Calculations on the etch step *PtF3 + *F → PtF4(g) (the Pt is an adatom, and takes F from the terrace) on Pt(111) with 3.7 F per nm² on its terrace (1.07 nm² cell) with r2SCAN+rVV10 (remark: not checked against measurements) yield a reaction energy (to the adsorbed products, before desorption) of 0.00 eV and a reaction energy (to the adsorbed product in its lowest form found) of -0.23 eV. Calculations on an N atom (in C6H14N; bonded to 2 C, and to Ru of the surface) of the adsorbed product of the step SiH3(NiPr2) → SiH3* + NiPr2* on clean Ru(0001) (at a coverage of 0.99/nm²) with RPBE ΔSCF on r2SCAN+rVV10 geometries (remark: not checked against measurements; the product may have lower forms) yield a core-level N 1s binding-energy shift (relative to N bonded to 2 C and Si in gaseous SiH3(NiPr2), after adding the adsorbate-free surface's work function) of -1.49 eV. With one-shot HSE06 on r2SCAN+rVV10 orbitals and geometries, we obtain for a vacuum-separated HfO$_{2}$ (011) slab containing 8 cation layers and constructed from the monoclinic structure (space group P21/c) (H$_{2}$O coverage of 1 per 37 Å² on each side) (remark: not checked against measurements; sensitive to the arrangement of H; the k-mesh can miss a band edge) an electron affinity (from the bulk band edge, mean of both faces) of 1.19 eV. With HSE06 on r2SCAN geometries, we obtain for an In atom (bonded to 6 O; 2.80 Å from the defect) at interstitial H (charge -1; as a hydroxyl; nearest metals Zn at 2.4 Å, Ga at 2.7 Å, In at 2.8 Å, In at 2.9 Å and Zn at 3.3 Å) in amorphous form of InGaZnO$_{4}$ (remark: such values missed their lab check, which had only other elements; a learned potential made the glass; metals trap two of the electrons, and in HSE06 such forms are almost never as stable as charge +1; includes a lasting rearrangement of the glass) a quadrupole coupling C_Q of ¹¹⁵In of 160 MHz.